Calculations on t-Hf0.5Zr0.5O2:Gd (P42/nmc) with 6.25% Gd on the cation sublattice and 1.56% charge-compensating V_O on the O sublattice (on a (111) polar-phase template at -3% epitaxial strain, in its own energetically favored orientation, one Hf15Zr15Gd2O63 quasirandom configuration) with r2SCAN+rVV10 (remark: the tetragonal cell is distorted, and is tetragonal only on average) yield a mean Bader charge of Gd of 2.21 e, a mean Bader charge of Hf of 2.72 e, a mean Bader charge of Zr of 2.69 e and a mean Bader charge of O of -1.36 e.